optB88-vdW//rev-vdW-DF2 run on surface reaction CH3N(CH)CH2_ads → CH3N(CH)CH_ads + H_ads on IrAl(110), Al/Ir termination (remark: not checked against measurements) finished: surface reaction energy ΔE, each adsorbate in its own cell = -0.16 eV